Computed values

| Compound | System | Functional | Remark | Segregation energy from substitutional solution in the NiAl bulk (negative when the solute is bound) [eV] |
|---|---|---|---|---|
| S_Al at the Σ5 (210)[001] STGB of CsCl-type NiAl | substitutional at an Al site 2.1 Å from the GB plane, one solute per 0.73 nm² | DFT-r2SCAN | not checked against measurements | -0.72 |